* gas-phase reaction MoOF3 + NH3 → MoOF2(NH2) + HF: PBE0-D3(BJ) (remark: not checked against measurements; the saddle lies below the separated products; the barrier from the reactants' complex may be much higher) enthalpy of activation at 298 K (one step, relative to separated reactants) 9.4 kJ/mol, entropy of the transition state relative to the separated reactants at 298 K and 1 bar, single step -153 J/(mol K)
* gas-phase reaction CH3CH2OH + cyclo[NHSiH2NHSiH2] → CH3CH2OSiH2NHSiH2NH2, second reactant: a molecular model of a silazane ring of two Si; surface modeled: silicon nitride: r²SCAN-D4//ωB97X-D3(BJ) (remark: not checked against measurements; a structure keeps a stray imaginary mode) Δ‡H at 298 K (singlet PES, referenced to separated reactants) 19.9 kJ/mol
* abstraction SiF₄(g) + H(g) → SiF₃(g) + HF(g): PBE0-D3(BJ)//ωB97X-D3(BJ) (remark: the same calculation in ωB97M-V missed its lab check on activation energies) enthalpy of activation at 298 K (doublet pathway, from separated reactants) 164.9 kJ/mol
* gas-phase reaction SiMe3(NEtMe) → SiHMe3 + MeN=CHMe: PBE0-D3(BJ) (remark: not checked against measurements) ΔH‡_298K for a single step 314.1 kJ/mol, ΔS‡ (298 K, 1 bar), one step -2 J/(mol K)
* gas-phase protolysis Ni(CH2CHCH2)Cp + CH3OH → Ni(CH3O)Cp + CH3CHCH2: PBE0-D3(BJ)//ωB97X-D3(BJ) (remark: the same calculation in ωB97M-V missed its lab check on activation energies) activation enthalpy ΔH‡ at 298 K for the triplet pathway from isolated reactants 47.4 kJ/mol
* gas-phase reaction Si(OtBu)4 + H2O → Si(OH)(OtBu)3 + tBuOH: r²SCAN-D4//PBE0-D3(BJ) (remark: not checked against measurements; the barrier from the reactants' complex may be much higher) enthalpy of activation at 298 K (one step, relative to separated reactants) 117.8 kJ/mol
* gas-phase reaction BiH2(OEt) → BiH2(OH) + C2H4: r²SCAN-D4//PBE0-D3(BJ) (remark: not checked against measurements) ΔH‡_298K for a single step 223.1 kJ/mol
* gas-phase reaction SiBr3CH3 → SiBr2CH2 + HBr: r²SCAN+rVV10//PBE0-D3(BJ) (remark: the same calculation in ωB97M-V missed its lab check on main-group barriers; the saddle lies below the separated products) activation enthalpy ΔH‡ at 298 K, one step 303.1 kJ/mol
* gas-phase reaction PH2(vinyl) → PH + C2H4: CCSD(T)//PBE0-D3(BJ) (remark: not checked against measurements; the products need a change of spin) ΔH‡_298K for a single step 203.7 kJ/mol
* the gas-phase reaction ZnH(NEt2) → Zn + HNEt2: r²SCAN-D4//PBE0-D3(BJ) (remark: not checked against measurements) ΔH‡_298K for a single step 233.2 kJ/mol
* the gas-phase reaction Co(MeCp)(CO)2 + NH3 → Co(NH2)(CO)2 + MeCpH: ωB97M-V//PBE0-D3(BJ) (remark: not checked against measurements; the products need a change of spin; the barrier from the reactants' complex may be much higher) enthalpy of activation at 298 K (one step, relative to separated reactants) 190.6 kJ/mol, one-step Gibbs activation energy at 298 K and 1 bar with respect to the free reactants 235 kJ/mol, one-step Gibbs activation energy at 500 K and 1 bar with respect to the free reactants 266 kJ/mol, one-step Gibbs activation energy at 700 K and 1 bar with respect to the free reactants 297 kJ/mol
* gas-phase ligand exchange Ni(CH2CHCH2)Cp + SiH2Cl2 → NiCpCl + SiH2ClCH2CHCH2: ωB97M-V//ωB97X-D3(BJ) (remark: not checked against measurements) activation enthalpy ΔH‡ at 298 K for the triplet pathway from isolated reactants 80.1 kJ/mol
* gas-phase abstraction Ru(dmbd)(CO)3 + CH3 → Ru(CH3C(CH2)C(CH2)CH2)(CO)3 + CH4, dmbd: 2,3-dimethylbutadiene: ωB97M-V//ωB97X-D3(BJ) (remark: this method missed its lab check on activation energies) enthalpy of activation at 298 K (doublet pathway, from separated reactants) 43.3 kJ/mol
* gas-phase reaction HF + Si(NH2)(OSiH3)3 → NH3 + SiF(OSiH3)3, second reactant: a molecular model of an amino group on oxide; surface modeled: silicon oxynitride: PBE0-D3(BJ)//ωB97X-D3(BJ) (remark: not checked against measurements) Δ‡H at 298 K (singlet PES, referenced to separated reactants) 6.7 kJ/mol
* gas-phase abstraction Ir(MeCp)(chd) + OH → Ir(cyclo[C(CH2)CHCHCHCH])(chd) + H2O, chd: 1,3-cyclohexadiene: PBE0-D3(BJ)//ωB97X-D3(BJ) (remark: the same calculation in ωB97M-V missed its lab check on activation energies) enthalpy of activation at 298 K (doublet pathway, from separated reactants) -19.4 kJ/mol
* abstraction In(CH₃)₃(g) + Cl(g) → In(CH₂)(CH₃)₂(g) + HCl(g): CCSD(T)//ωB97X-D3(BJ) (remark: the same calculation in ωB97M-V missed its lab check on activation energies; the saddle lies below the separated products; its basis overbinds saddles with such heavy atoms, so the barrier is probably too low) enthalpy of activation at 298 K (doublet pathway, from separated reactants) -30.9 kJ/mol
* gas-phase reaction SnMe3(NHtBu) → SnMe3(NH2) + Me2C=CH2: ωB97M-V//PBE0-D3(BJ) (remark: not checked against measurements) ΔH‡_298K for a single step 265.1 kJ/mol, one-step free-energy barrier, ΔG‡, at T = 298 K and p = 1 bar 265 kJ/mol, one-step free-energy barrier, ΔG‡, at T = 500 K and p = 1 bar 265 kJ/mol, one-step free-energy barrier, ΔG‡, at T = 700 K and p = 1 bar 266 kJ/mol
* gas-phase reaction InMe2(iBu) → InHMe2 + Me2C=CH2: r²SCAN-D4//PBE0-D3(BJ) (remark: not checked against measurements) ΔH‡_298K for a single step 114.6 kJ/mol
* the gas-phase reaction ZnEt2 → ZnHEt + C2H4: ωB97M(2)//PBE0-D3(BJ) (remark: not checked against measurements) ΔH‡_298K for a single step 190.3 kJ/mol
* gas-phase reaction C6H5NH2 + cyclo[CH2SiH2CH2SiH2] → C6H5NHSiH2CH2SiH2CH3, second reactant: a molecular model of a carbosilane ring of two Si; surface modeled: a low-k organosilicate: PBE0-D3(BJ)//ωB97X-D3(BJ) (remark: not checked against measurements) Δ‡H at 298 K (singlet PES, referenced to separated reactants) 131.2 kJ/mol
* gas-phase reaction BH2(OiPr) → BH3 + Me2CO: CCSD(T)//PBE0-D3(BJ) (remark: not checked against measurements; the saddle lies below the separated products) ΔH‡_298K for a single step 192.6 kJ/mol
* vapor-phase ligand metathesis of SiH₂Cl₂ with SiH₂I₂ giving SiHCl₂I and SiH₃I: CCSD(T)//ωB97X-D3(BJ) (remark: not checked against measurements; its basis overbinds saddles with such heavy atoms, so the barrier is probably too low) Δ‡H at 298 K (singlet PES, referenced to separated reactants) 180.0 kJ/mol
* gas-phase reaction TeH(OH) → Te + H2O: PBE0-D3(BJ) (remark: not checked against measurements; the products need a change of spin) ΔH‡_298K for a single step 165.1 kJ/mol, ΔS‡ (298 K, 1 bar), one step -4 J/(mol K)
* the gas-phase reaction Ti(CH3CH(CH3)O)4 → Ti(CH3CH(CH2)O)(CH3CH(CH3)O)2 + CH3CH(CH3)OH: ωB97M-V//PBE0-D3(BJ) (remark: this method missed its lab check on main-group barriers; the saddle lies below the separated products) activation enthalpy ΔH‡ at 298 K, one step 201.4 kJ/mol
* gas-phase reaction Ru(allyl)2(cod) + NH3 → Ru(allyl)(NH2)(cod) + propene, cod: 1,5-cyclooctadiene: r²SCAN-D4//PBE0-D3(BJ) (remark: not checked against measurements; the barrier from the reactants' complex may be much higher) enthalpy of activation at 298 K (one step, relative to separated reactants) 139.0 kJ/mol
* gas-phase reaction SnH3(NMe2) → SnH2 + HNMe2: ωB97M(2)//PBE0-D3(BJ) (remark: not checked against measurements) ΔH‡_298K for a single step 187.8 kJ/mol
* gas-phase abstraction Cu(iPr-amd) + CH3 → Cu(CH3CH(CH3)NC(CH3)NC(CH3)CH3) + CH4, iPr-amd: N,N'-diisopropylacetamidinate: PBE0-D3(BJ)//ωB97X-D3(BJ) (remark: the same calculation in ωB97M-V missed its lab check on activation energies) enthalpy of activation at 298 K (doublet pathway, from separated reactants) -57.4 kJ/mol
* gas-phase reaction HCl + SiH3OSiOSiH3 → SiHCl(OSiH3)2, second reactant: a molecular model of a twofold Si, which is a silylene; surface modeled: silica: PW6B95-D3(BJ)//ωB97X-D3(BJ) (remark: not checked against measurements) Δ‡H at 298 K (singlet PES, referenced to separated reactants) 42.9 kJ/mol
* gas-phase reaction Ta(NMe2)5 → TaH(NMe2)4 + MeN=CH2: ωB97M-V//PBE0-D3(BJ) (remark: not checked against measurements; the saddle lies below the separated products) ΔH‡_298K for a single step 152.1 kJ/mol, one-step free-energy barrier, ΔG‡, at T = 298 K and p = 1 bar 151 kJ/mol, one-step free-energy barrier, ΔG‡, at T = 500 K and p = 1 bar 152 kJ/mol, one-step free-energy barrier, ΔG‡, at T = 700 K and p = 1 bar 152 kJ/mol
* the gas-phase ligand exchange Pt(MeCp)(CH3)3 + BH3 → PtH(MeCp)(CH3)2 + BH2CH3: r²SCAN-D4//ωB97X-D3(BJ) (remark: not checked against measurements) Δ‡H at 298 K (singlet PES, referenced to separated reactants) 41.4 kJ/mol
* vapor-phase ligand metathesis of RhH(CO)₄ with SiH₂Cl₂ giving RhCl(CO)₄ and SiH₃Cl: ωB97M-V//ωB97X-D3(BJ) (remark: not checked against measurements; part of the path wasn't followed, so the barrier may be higher) Δ‡H at 298 K (singlet PES, referenced to separated reactants) 136.8 kJ/mol
* vapor-phase ligand metathesis of BCl₃ with Si₂H₆ giving BHCl₂ and SiH₃SiH₂Cl: ωB97M-V//ωB97X-D3(BJ) (remark: not checked against measurements) Δ‡H at 298 K (singlet PES, referenced to separated reactants) 92.7 kJ/mol